Within r2SCAN+rVV10, VAcRbS4 [P2_1/m, #11] is found to have a magnitude of the spin contribution to the vanadium magnetic moment in the presence of SOC of 0.82 Bohr magnetons. Within DFT-r2SCAN, Al2Au3Ti [P6_3/mmc, #194] is found to have a magnitude of the spin contribution to the titanium magnetic moment in the presence of SOC of 0.85 Bohr magnetons. Within DFT-r2SCAN, NpOs2 [Fd-3m] is found to have a magnitude of the spin contribution to the neptunium magnetic moment in the presence of SOC of 3.16 Bohr magnetons, a magnitude of the spin contribution to the osmium magnetic moment in the presence of SOC of 0.27 Bohr magnetons and a total spin moment (SOC included) of 2.96 μB per formula unit. Within DFT-r2SCAN, K3PbIrO6 [R-3c] is found to have a magnitude of the spin contribution to the iridium magnetic moment in the presence of SOC of 0.81 Bohr magnetons.